Computed values

hydroxylated monoclinic HfO2(-111), with 2.3 terminal OH and 2.3 bridging OH per nm², N atom (bonded to 2 C and Si, and to Hf of the surface) of intact adsorbed SiH3(NMe2), coverage 0.76 per nm² by r²SCAN ΔSCF on r²SCAN+rVV10 geometries (remark: its lab check passed, but had no case like this) -> N 1s binding energy (referenced to the vacuum level of the adsorbate-free surface, calibrated to one measured line) 403.27 eV
a-SiO2 with OH coverage of 4.1 nm⁻², N atom (in C6H18N3Ta; bonded to 2 C and Ta; one of 3 alike) of the adsorbed product of the step O-H* + O-Ta(NMe2)4* → (O)2Ta(NMe2)3* + HNMe2 (earlier: Ta(NMe2)5 binds at O-H and loses NMe2 as HNMe2), adsorbed at an areal density of 0.69/nm² by PBEsol ΔSCF on r²SCAN+rVV10 geometries (remark: its lab check passed, but had no case like this; one small patch, and a learned potential made the glass; the surface is metastable, as it has a lower form; the product may have lower forms) -> N 1s binding energy (referenced to the vacuum level of the adsorbate-free surface, calibrated to one measured line) 403.86 eV